[MS1] (100) Pt5Cu surface (space group C2/m), 17.4 Å thick film: DOS within ~0.2 eV of E_F = 1.196 states/eV per atom
[DFT (r2SCAN)] TiMnSb (space group Pnma), (010) surface, 7.6 Å film (remark: doubtful): DOS within ~0.2 eV of E_F = 0.422 states/eV per atom, degree of spin polarisation around E_F = -98.33 %, maximum atom-resolved spin moment = 3.966 μ_B
[r2SCAN+SOC] (10-10) Hf2GaN surface (space group P63/mmc), 5.5 Å thick film: DOS within ~0.2 eV of E_F = 0.390 states/eV per atom
[rev-vdW-DF2] (11-20) PtAg2Cu4 surface (space group R3m), 4.1 Å thick film: DOS within ~0.2 eV of E_F = 0.566 states/eV per atom
[r2SCAN+SOC] WAl (space group P4/nmm): DOS within ~0.2 eV of E_F = 0.438 states/eV per atom, average electron speed at the Fermi level = 4.509 10⁵ m/s
[r2SCAN+SOC] (010) Sr2Cu surface (space group Pnma), 6.4 Å thick film (remark: doubtful): DOS within ~0.2 eV of E_F = 0.744 states/eV per atom
[r2SCAN+rVV10] α-RuI3 (space group R-3), 2D sheet, 1-layer: DOS within ~0.2 eV of E_F = 1.372 states/eV per atom
[DFT-LDA] (010) VMo3 surface (space group Immm), 6.5 Å thick film (remark: doubtful): DOS within ~0.2 eV of E_F = 1.207 states/eV per atom
[rev-vdW-DF2] NbAsSe5 (space group P21/m), 2D sheet, 2 ML (remark: doubtful): DOS within ~0.2 eV of E_F = 0.359 states/eV per atom
[DFT (PBEsol)] (010) YNbN2 surface (space group Pnma), 4.9 Å thick film: DOS within ~0.2 eV of E_F = 0.636 states/eV per atom
[DFT (PBEsol)] Zr8N3O2 (space group C2/m), (110) surface, 11.0 Å film: DOS within ~0.2 eV of E_F = 0.701 states/eV per atom
[DFT (r2SCAN)] CrFe3Sb4 (space group P-3m1): DOS within ~0.2 eV of E_F = 1.005 states/eV per atom, degree of spin polarisation around E_F = -55.64 %, maximum atom-resolved spin moment = 3.069 μ_B
[DFT-LDA] (11-20) V2CS surface (space group R-3m), 9.1 Å thick film: DOS within ~0.2 eV of E_F = 0.862 states/eV per atom
[BEEF-vdW] (110) RhCoNiAl3 surface (space group P4mm), 8.2 Å thick film: DOS within ~0.2 eV of E_F = 0.458 states/eV per atom, degree of spin polarisation around E_F = -3.22 %, maximum atom-resolved spin moment = 0.330 μ_B
[PBEsol+D3(BJ)] (100) BaAuZnGa2 surface (space group I-4m2), 9.2 Å thick film: DOS within ~0.2 eV of E_F = 0.553 states/eV per atom
[hybrid DFT (HSE06)] (110) W2PtPd3 surface (space group Pmm2), 6.8 Å thick film: DOS within ~0.2 eV of E_F = 0.535 states/eV per atom
[HISS] (0001) Ir2In3 surface (space group P-3m1), 16.5 Å thick film: DOS within ~0.2 eV of E_F = 0.404 states/eV per atom
[MS-PBEl] HfTiFeIr (space group F-43m), (110) surface, 8.8 Å film (remark: doubtful): DOS within ~0.2 eV of E_F = 0.517 states/eV per atom, degree of spin polarisation around E_F = -9.71 %, maximum atom-resolved spin moment = 1.499 μ_B
[DFT (PBEsol)] (110) Ru3B surface (space group Cmcm), 13.3 Å thick film: DOS within ~0.2 eV of E_F = 0.934 states/eV per atom
[DFT (PBEsol)] (10-10) Sc3Ir2In3 surface (space group P-62m), 19.2 Å thick film (remark: doubtful): DOS within ~0.2 eV of E_F = 0.601 states/eV per atom
[DFT (PBEsol)] Nb2Rh (space group I4/mcm): DOS within ~0.2 eV of E_F = 0.806 states/eV per atom
[DFT (r2SCAN)] (11-20) Mg4IrRhGe2 surface (space group P-6m2), 6.4 Å thick film (remark: doubtful): DOS within ~0.2 eV of E_F = 0.474 states/eV per atom
[TASK] MoSi2 (space group Pnma), (001) surface, 16.7 Å film: DOS within ~0.2 eV of E_F = 0.135 states/eV per atom
[DFT (PBEsol)] ScFe4As2 (space group P42/mnm), (001) surface, 9.3 Å film: DOS within ~0.2 eV of E_F = 0.865 states/eV per atom, degree of spin polarisation around E_F = -3.24 %, maximum atom-resolved spin moment = 2.346 μ_B